Computed values

We ran r2SCAN+rVV10 on initially bare bixbyite-type In$_{2}$O$_{3}$(111) after O → 2 Cl exchange at 1.7 O sites per nm² (1.78 nm² cell) (remark: from a provisional projection) and found that its mean Cl-In ICOHP for added Cl bonded to 2 In is -3.04 eV and its mean chlorine–indium bond order (ICOBI) for added chlorine bound to 2 In is 0.42.